{"formula": "A15 Mo3Ge", "observed": "formation enthalpy = -21 kJ/mol", "xc": "HSE06", "remark": "doubtful: it includes the strain energy of another functional's geometry", "enthalpy of formation [eV per atom]": -0.17}